Calculated properties

Ba3ZrTiSnO9 (space group Amm2) was studied in GGA-PBE (remark: doubtful: the cell and its end members may not have kept one structure), where its mixing enthalpy with respect to Cmmm Ba<sub>3</sub>Ti<sub>2</sub>SnO<sub>9</sub> and Cmmm Ba<sub>3</sub>Zr<sub>2</sub>SnO<sub>9</sub> equals 2.316 meV per atom.